We ran DFT (r2SCAN) on ZrNbGeC (space group #164) and found that its magnitude of e²qQ/h at the Nb site is 15.0 MHz, its highest nuclear quadrupole resonance frequency of niobium is 2.49 MHz, its V_zz at the Ge nucleus is -18.2 ×10²¹ V/m², its germanium electric field gradient (EFG) asymmetry parameter is 0.00, its magnitude of e²qQ/h at the Ge site is 86.2 MHz and its highest nuclear quadrupole resonance frequency of germanium is 14.4 MHz.